DFT results

* Si: the Si(001) surface with 1 C, 2 Si and 2 H added, structure f97d5d: r2SCAN energy from the start -0.80 eV